DFT results

Calculations on C on Zn's site in MgZn3Se4 (P-43m) (an ordered alloy) with DD-RSH-CAM yield a zero phonon line (electron capture at charge +2) of 2.05 eV, a relaxation energy (electron capture at charge +2) of 0.83 eV, a mean phonon energy (electron capture at charge +2) of 21 meV, a lower bound on the Huang Rhys factor (electron capture at charge +2) of 39.1, a classical barrier to nonradiative capture (electron capture at charge +2) of 0.44 eV and an emission peak if radiative (electron capture at charge +2) of 1.22 eV.

With HSE, we obtain for the Fe<sub>Hf</sub> defect in ZrHfO<sub>4</sub> (P-1) (atomically ordered alloy) (remark: this method missed its lab check on levels) a zero phonon line (hole capture at charge -2) of 3.44 eV, a relaxation energy (hole capture at charge -2) of 0.92 eV, a mean phonon energy (hole capture at charge -2) of 72 meV, a lower bound on the Huang Rhys factor (hole capture at charge -2) of 12.8, a classical barrier to nonradiative capture (hole capture at charge -2) of 1.72 eV and an emission peak if radiative (hole capture at charge -2) of 2.52 eV.